DFT results

- Ca$_{2}$CdBi$_{2}$ (Cmc2$_{1}$): hybrid DFT (HSE06) theoretical band gap 0.4 eV
- IrCuAl6 (P4/mmm): DFT-LDA density of states within about 0.2 eV of the Fermi level 0.376 states/eV per atom
- RbNa$_{2}$TeF (P4/mmm): DFT (PBEsol) formation energy -1.6 eV/atom
- ordered AgInTe$_{0.5}$Se$_{1.5}$ (C2): OFR2 volume 29 Å³/atom